First-principles data

compound  space group  system  theory  surface energy [J/m²]
TaW3  Fm-3m  (211) surface  DFT-r2SCAN  3.7